Computed values

Compound & Space group & Case & Theory & Remark & Substitution energy E$_{sub}$ [eV] \\
\hline
Ag2V3S6Te & P-62m & Cu substituting for Ag, 1 in 6 & DFT-HSE06 & - & 0.23 \\
AcAuAsH & No. 156 & point defect Ni$_{Au}$, 1-in-8 replacement & DFT-r2SCAN & doubtful & -0.38 \\